{"formula": "BiSbTe3", "sg": "C2/m", "case": "sheet, 2 layers", "xc": "r2SCAN+rVV10", "EA [eV]": 4.3}
{"formula": "MoSe2Te2W", "sg": "Pm, No. 6", "case": "sheet, 2-layer slab", "xc": "hybrid DFT (HSE06)", "remark": "doubtful", "EA [eV]": 3.7}
{"formula": "AlAsGa3P3(010) slab", "sg": "Cm, No. 8", "case": "9.8 Å slab", "xc": "DFT (LDA)", "EA [eV]": 4.6}
{"formula": "SeTeW", "sg": "P63mc, No. 186", "case": "sheet, 1 monolayer", "xc": "r2SCAN+rVV10", "remark": "doubtful", "EA [eV]": 3.2}
{"formula": "LaLuO3", "sg": "P3m1", "case": "(11-20) surface, 5.6 Å film", "xc": "PBE+D3", "EA [eV]": 1.4}
{"formula": "AsIn3P2(11-20) slab", "sg": "P3m1, No. 156", "case": "10.5 Å slab", "xc": "DFT-PBEsol", "EA [eV]": 4.2}
{"formula": "InGaSe2", "sg": "P-3m1", "case": "sheet, 1 layer", "xc": "r2SCAN+D3(BJ)", "remark": "doubtful", "EA [eV]": 4.3}
{"formula": "Al3PAsSb", "sg": "Imm2", "case": "(010) surface, 8.2 Å film", "xc": "PBE+D3(BJ)", "EA [eV]": 4.3}